Simulation summary

Q: What does AM05 give for a neutral antimony vacancy in monoclinic Ca2 Pd3 Sb2 (C2/m, no. 12) (28-atom cell, μ_i = μ_i(pure element)) (remark: doubtful: it includes the strain energy of another functional's geometry)?
A: The formation energy E_f is 2.41 eV.

Task: estimate the DFT (PBEsol) result for a neutral silicon-on-cobalt antisite in tetragonal Co1 Si1 Ti1 (P4/nmm, no. 129) (24-atom cell, μ_i = μ_i(pure element)).
Answer: formation energy E_f 0.38 eV